Computed values

| Crystal | Symmetry | Functional | Mass that the first step gives off as Zn [%] |
|---|---|---|---|
| RhPtZn₂ | P4/mmm, tetragonal | r2SCAN | 15.2 |
| KZnGaP2 | I-4m2 | r2SCAN | 27.7 |